Computed values

A (111)-cut slab of Fe$_{3}$Ga (≈8 Å thick, Fe → Pt substitution at the outermost Fe sites) was studied in r2SCAN+rVV10, where its work function φ equals 4.89 eV.